With TASK, we obtain for substitutional W on the Hf site near the interface of amorphous HfO₂ on monolayer WS₂ (at a depth of 2.2 Å in amorphous HfO₂ from interface 1, 7-fold coordinated by O) (remark: one site in one model; one charge is only metastable; the defect moves or rebonds away from this site; not converged with the cell's size; its depth differs with its charge; the same calculation in HSE06 missed its lab check) a transition level above valence band of monolayer WS2 (+1/0) of 1.82 eV and a transition level above valence band of monolayer WS2 (+1/-1) of 1.80 eV.